Calculated properties

Within rev-vdW-DF2, the formation of SiH2N(CH3)2* and H* from SiH3N(CH3)2* on the Ni/Si-terminated NiSi(111) slab with Cl preadsorbed at an areal density of 6.9 nm⁻² (1.16 nm² cell) (remark: this method missed its lab check on clean surfaces' barriers; the surface itself rearranges; the layer rearranges into a higher form than its reference, and a lower one may exist) is found to have an activation barrier from the adsorbed reactant of 0.98 eV and an energy of the transition state relative to the gas-phase reactant of 0.24 eV.
the reaction CH2C(CH)O* → CH2C(C)O* + H* on Al/Cu-terminated η2-CuAl(001) (axes b < c < a) was studied in RPBE//rev-vdW-DF2, where its activation barrier from the adsorbed reactant equals 1.55 eV.
the reaction AlCpI2* → AlCpI* + I* on Al/Cu-terminated θ-CuAl2(101) was studied in r2SCAN+rVV10//rev-vdW-DF2 (remark: the same calculation in rev-vdW-DF2 missed its lab check), where its activation barrier from the adsorbed reactant equals 0.00 eV and its energy of the transition state relative to the gas-phase reactant equals -2.09 eV.
Within RPBE//rev-vdW-DF2, the reaction HCOOH* → HCO* + OH* on Ir(211) precovered with 1.6 (EtCp) per nm² (1.82 nm² cell) is found to have an activation barrier from the adsorbed reactant of 0.87 eV and a reverse activation barrier from the separately adsorbed products of 1.64 eV.
Co(CH2CHCH2)(CO)3* → Co(CO)3* + CH2CHCH2* on H-precovered, Si-terminated CoSi2(111) (8.1 H/nm²) (1.49 nm² cell) was studied in rev-vdW-DF2 (remark: this method missed its lab check on clean surfaces' barriers; the layer has a lower arrangement that the search missed; a lower path may have been missed), where its activation barrier from the adsorbed reactant equals 0.52 eV.
cleavage of chlorine from surface-bound Al(CH3)Cl2, with Al(CH3)Cl and Cl both staying adsorbed, on NiAl(100) terminated by aluminum was studied in optB88-vdW//rev-vdW-DF2 (remark: the same calculation in rev-vdW-DF2 missed its lab check), where its activation barrier from the adsorbed reactant equals 0.24 eV and its energy of the transition state relative to the gas-phase reactant equals -2.40 eV.
the reaction TiO(CH3CH(CH3)O)3* → Ti(CH3CH(CH3)O)3* + O* on N/Ti-terminated TiN(100) was studied in optB88-vdW//rev-vdW-DF2 (remark: the same calculation in rev-vdW-DF2 missed its lab check), where its activation barrier from the adsorbed reactant equals 2.50 eV.
Within RPBE//rev-vdW-DF2, Al(CH3)3* → Al(CH3)2* + CH3* on the (111) face of Al3Sc, Al/Sc-terminated, with 3.0 Cp nm⁻² preadsorbed (2.03 nm² cell) (remark: the surface itself rearranges; may include a further rebuilding of the surface; the reactant is unbound in this method, so this means little) is found to have an activation barrier from the adsorbed reactant of 1.51 eV.